First-principles data

At the HSE12s level, Co$_{2}$HfSi$_{2}$ (I4/mmm, tetragonal) shows a density of states N(E) averaged over approximately E$_{F}$ ± 0.2 eV of 0.276 states/eV per atom.